According to r2SCAN+rVV10, a Cl atom (bonded to 3 W of the surface) of the adsorbed product of the step HfCl4 → HfCl3* + Cl* on W(110), with half a layer of O in threefold hollows (2×1) (coverage 0.88 per nm²) (remark: the product may have lower forms) has a length of the shortest bond from chlorine to surface tungsten of 2.48 Å, a maximum bond length r_max(Cl–W_surf) of 2.65 Å and a vertical offset Δz from the highest non-H atom of the pre-adsorption surface of 0.8 Å.